{"formula": "Pb5MgS2Se4", "sg": "P-1", "case": "point defect Se(Pb)^0 (next to 2 S and 4 Se), 36-atom cell, chemical potentials of the pure elements", "xc": "DFT (PBEsol)", "energy of formation [eV]": 2.0}
{"formula": "AlCo2Zr2", "sg": "Immm", "case": "(100)-oriented surface, 8.0 Å thick", "xc": "DFT-LDA", "remark": "doubtful: it includes the strain energy of another functional's geometry", "surface energy γ [J/m^2]": 2.2}
{"formula": "Pd3BaO4", "sg": "Pm-3n", "xc": "PBEsol+DMFT", "maximum long-time d-shell magnetic moment in the paramagnetic phase [Bohr magnetons]": 0.077, "maximum short-time (τ = 0) d-shell moment [Bohr magnetons]": 0.938, "quasiparticle mass enhancement 1/Z": 1.207}
{"formula": "Ca3SiO4Br2", "sg": "P-1", "case": "(110)-oriented surface, 8.8 Å thick", "xc": "PBEsol+D3", "ionisation energy [eV]": 5.7}
{"formula": "Sn3Rh4Sb", "sg": "Pm", "case": "point defect Sn(i)^0, 32 atoms per supercell", "xc": "DFT (PBEsol)", "remark": "doubtful: a label or description may not fit the structure that was computed", "DOS within ~0.4 eV of EF [states/eV per atom]": 0.419}
{"formula": "Ta2NbWC3", "sg": "R3m", "case": "(11-20) surface, 7.7 Å film", "xc": "DFT (PBEsol)", "surface energy γ [J/m^2]": 3.5}
{"formula": "V2Ti5HfN4", "sg": "Pm", "case": "point defect v(Ti)^0 (site 3 of 5), 36 atoms per supercell", "xc": "r2SCAN meta-GGA", "avg. 1NN radial relaxation around the defect (+ outward, − inward) [Å]": 0.010, "maximum atomic displacement in the host lattice [Å]": 0.114}
{"formula": "Lu7YC3N", "sg": "Cm", "xc": "HSE06 hybrid DFT", "volume per atom [Å3/atom]": 21}
{"formula": "Sn3In", "sg": "I4/mmm", "case": "point defect Cd(In), sublattice concentration 1/9", "xc": "r2SCAN meta-GGA", "ΔE_sub [eV]": 0.1}
{"formula": "CrPS4", "sg": "C2/m", "case": "sheet, thickness of 2 layers", "xc": "HSE06 hybrid DFT", "ionisation energy [eV]": 6.6}
{"formula": "Ge3Bi2S6", "sg": "Cm", "case": "point defect Cl(S) (site 3 of 6), sublattice concentration 1/18", "xc": "rVV10", "DOS within ~0.4 eV of EF [states/eV per atom]": 0.236}
{"formula": "Nb3WAl2C2", "sg": "P3m1", "xc": "r²SCAN+SOC", "DOS within ~0.4 eV of EF [states/eV per atom]": 0.356}
{"formula": "alpha-Ta2SrO6", "case": "point defect Ca(Sr), sublattice concentration 1/4", "xc": "HSE06 hybrid DFT", "lattice parameter a [Å]": 11.07, "b-axis lattice constant [Å]": 7.604, "lattice parameter c [Å]": 5.566, "mean distance between the dopant and its 8 nearest neighbours [Å]": 2.541, "volumetric strain based on volume per atom [%]": -1.314}
{"formula": "Ge2SiC", "sg": "R3m", "case": "point defect S(C), x_S = 14.3%", "xc": "DFT-LDA", "DOS within ~0.4 eV of EF [states/eV per atom]": 0.185}
{"formula": "Mg2CdHgTe4", "sg": "P3m1", "case": "(11-20) surface, 11.4 Å film", "xc": "HSE06 hybrid DFT", "theoretical energy gap [eV]": 2.1}
{"formula": "CrSc2F8", "sg": "C2/m", "xc": "N12", "remark": "doubtful", "reciprocal of the direction-averaged inverse hole effective mass [m_0]": 4.306}